DFT results

Task: estimate the r2SCAN result for V2WSi6 (C222).
Answer: calculated bandgap energy 0.00 eV

Q: What does r2SCAN+rVV10 give for CsVSeS<sub>2</sub> (P-1)?
A: The calculated bandgap energy is 0.58 eV.

Q: What does r2SCAN give for V5Al2 (C2/m)?
A: The calculated bandgap energy is 0.00 eV.

Q: What does r2SCAN give for TiMoCrMn (F-43m)?
A: The calculated bandgap energy is 0.00 eV.

Task: estimate the HSE06 result for Mg<sub>0.5</sub>Zn<sub>0.5</sub>SiO<sub>3</sub> orthopyroxene.
Answer: calculated bandgap energy 5.94 eV

Q: What does HSE06 give for Sn3O2F2 (Pnma)?
A: The calculated bandgap energy is 3.21 eV.

Q: What does HSE06 give for Tl<sub>2</sub>ThTeO<sub>6</sub> (Fm-3m)?
A: The calculated bandgap energy is 3.39 eV.

Q: What does HSE06 give for Mg<sub>4</sub>NF<sub>5</sub> (C2/m)?
A: The calculated bandgap energy is 3.59 eV.

Task: estimate the HSE06 result for Pd<sub>2</sub>SBr<sub>2</sub> (I4<sub>1</sub>/amd).
Answer: calculated bandgap energy 1.96 eV

Q: What does HSE06 give for Cs<sub>2</sub>KScF<sub>6</sub> (Fm-3m)?
A: The calculated bandgap energy is 9.17 eV.

Task: estimate the HSE06 result for ordered MoAs<sub>0.5</sub>P<sub>1.5</sub> (Cm).
Answer: calculated bandgap energy 0.00 eV

Task: estimate the HSE06 result for Pd2CuAu (R-3m).
Answer: calculated bandgap energy 0.00 eV

Task: estimate the HSE06 result for GeAsSe (Pnna).
Answer: calculated bandgap energy 2.27 eV

Task: estimate the HSE06 result for LaScMgGe<sub>2</sub> (I-4m2).
Answer: calculated bandgap energy 0.00 eV

Q: What does HSE06 give for MoTe<sub>2</sub>O<sub>7</sub> (P2<sub>1</sub>/c)?
A: The calculated bandgap energy is 4.04 eV.

Task: estimate the r2SCAN result for MnRh<sub>4</sub>Ga<sub>3</sub> (R-3m).
Answer: calculated bandgap energy 0.00 eV

Q: What does HSE06 give for H2I2U (P-3m1)?
A: The calculated bandgap energy is 2.52 eV.

Q: What does HSE06 give for CH<sub>2</sub>O<sub>2</sub>·HF (Pnma)?
A: The calculated bandgap energy is 7.53 eV.

Task: estimate the HSE06 result for KAgYBr<sub>6</sub> (C2).
Answer: calculated bandgap energy 1.17 eV

Task: estimate the r2SCAN result for LaIrGeP (P4/nmm).
Answer: calculated bandgap energy 0.00 eV

Q: What does HSE06 give for CsTi(SO<sub>4</sub>)<sub>2</sub> (P-1)?
A: The calculated bandgap energy is 3.00 eV.

Task: estimate the HSE06 result for Cd<sub>2</sub>As<sub>3</sub>I (C2/c).
Answer: calculated bandgap energy 1.44 eV

Q: What does HSE06 give for Tm<sub>4</sub>Zr<sub>3</sub>O<sub>12</sub> (P-1) (remark: 4f levels left out)?
A: The calculated bandgap energy is 5.85 eV.

Task: estimate the r2SCAN+rVV10 result for C<sub>26</sub>H<sub>32</sub>Cl<sub>2</sub>MnN<sub>4</sub>O<sub>2</sub> (P-1).
Answer: calculated bandgap energy 2.72 eV